CrMnNbO₆ (#102) by r2SCAN+U => shortest Mn–O bond length 1.89 Å, shortest Cr–O bond length 1.95 Å, shortest Nb–O bond length 1.95 Å
Rh₆Se₈Sr (#148) by r2SCAN meta-GGA => absorption cross section per unit volume of a small sphere in water from 400 to 700 nm 18 μm²/μm³, absorption cross section per unit volume of a small sphere in water from 700 to 1350 nm 5.5 μm²/μm³
Ga₃Ni₂Pt₃ (#193) by r2SCAN meta-GGA => average net Bader charge per Ni atom -0.09 e, average net Bader charge per Pt atom -0.58 e, average net Bader charge per Ga atom 0.64 e
Ca₇Mn₆O₂₀SrTi₂ (#1) by r2SCAN+U => electric field gradient Vzz at Sr -5.69 ×10²¹ V/m², (Vxx − Vyy)/Vzz at the Sr site 0.63, magnitude of the Sr quadrupole coupling constant 42.0 MHz, frequency of the uppermost Sr NQR line 6.77 MHz
BaCl₅Y (#15) by r2SCAN+rVV10 => ⟨V_Bader⟩(Ba) 28.4 Å3, ⟨V_Bader⟩(Y) 13.9 Å3, ⟨V_Bader⟩(Cl) 33.1 Å3
PPdSm (#194) by r2SCAN meta-GGA => unscreened Drude plasma energy 2.81 eV, lowest bare plasma energy over all polarisations 1.74 eV, lowest bulk plasmon energy 15.26 eV, solar absorptance αs (opaque) 55 %, visible light transmittance of a 10 nm film 28 %, width of the hyperbolic region 0.23 eV
GeMg₅Pt₆ (#65) by r2SCAN meta-GGA => plasma energy 5.99 eV, square root of the mean-square Fermi velocity 9.86 ×10⁵ m/s, ρ·λ 14.3 ×10⁻¹⁶ Ω m², minimum plasma frequency 4.93 eV, largest principal value of ωp 7.29 eV, best-axis ρλ 9.29 ×10⁻¹⁶ Ω m²
Ge₂Tc₄Th (#65) by r2SCAN meta-GGA => average net Bader charge per Th atom 1.81 e, average net Bader charge per Tc atom -0.09 e, average net Bader charge per Ge atom -0.73 e
Ba₃HfS₅ (#140) by r2SCAN + SOC => valence-band spin splitting 0.00 meV, valence-band spin-splitting coefficient α 0.00 eV Å, conduction-band spin splitting Δc 0.00 meV, spin-splitting parameter α of the conduction band 0.00 eV Å
C-type cerium(III) oxide by r2SCAN+U => electron effective mass 0.82 m0
FeGe₂Zr₂ (#127) by r2SCAN meta-GGA => plasma energy 2.53 eV, square root of the mean-square Fermi velocity 3.72 ×10⁵ m/s, ρ·λ 31.4 ×10⁻¹⁶ Ω m², minimum plasma frequency 2.14 eV, largest principal value of ωp 2.70 eV, best-axis ρλ 27.8 ×10⁻¹⁶ Ω m²
NiPt4Cu (P4/mmm) by r2SCAN meta-GGA => mean atomic volume 14.0 A^3/atom
Mg3BeAl8O16 (P63mc) by r2SCAN meta-GGA => hull distance 24 meV per atom, E_coh per atom 6.20 eV per atom, theoretical density 3.60 g/cm3; vs expt.: density 3.6 g/cm³ (taaffeite, single crystal, natural gemstone 2)
Ga₂Mn₆Sn₄Y (#191) by r2SCAN meta-GGA => width of the hyperbolic region 0.00 eV, mean interband ε″ (800–2500 nm) 46
Hf6RhGa2 (P-62m) by r2SCAN meta-GGA => average net Bader charge per Hf atom 0.92 e, average net Bader charge per Rh atom -2.35 e, average net Bader charge per Ga atom -1.59 e
Mg₄Pt₅Sc (#123) by r2SCAN meta-GGA => absorption cross section per unit volume of a small sphere in water from 400 to 700 nm 23 μm²/μm³, absorption cross section per unit volume of a small sphere in water from 700 to 1350 nm 4.0 μm²/μm³